[GGA-PBEsol] rubidium potassium tantalum oxide (Rb2KTa3O9) in P3m1, #156: crystal density = 7.678 g/cm³, average nearest-neighbor distance = 2.133 Å, cell parameter a = 5.676 Å, cell parameter along the c axis = 6.952 Å, average distance between Ta and its 3 nearest neighbours = 1.964 Å
[r2SCAN meta-GGA] zirconium titanium nitride (Zr2TiN) in P63/mmc, #194, (11-20) facet, 6.3 Å thick film: work function φ = 3.02 eV
[r2SCAN meta-GGA] Sr2MgRhO6 in R-3 (remark: not the ground state): cell parameter a = 5.582 Å, cell parameter along the c axis = 13.52 Å
[HSEsol] Li2TiO3 in C2/c, (010) surface, 4.3 Å film: computed minimum direct energy gap = 3.808 eV
[HSE06 hybrid DFT] silver gallium sulfide(010) slab in Pna21, #33, 11.9 Å thick film: ionization potential (IP) = 6.64 eV
[HSE06 hybrid DFT] RbCuO2 in C2/c, (100) surface, 9.6 Å film: electron affinity = 4.20 eV
[optB88-vdW] rubidium tin indium chloride (RbSnInCl6) in P312, #149, (11-20) facet, 10.6 Å thick film: electron affinity = 3.80 eV
[r²SCAN+D3(BJ)] CaZn2Al2 in P4/nmm (remark: doubtful): density of electronic states g(E) within roughly 0.2 eV on either side of the Fermi level = 0.304 states/eV per atom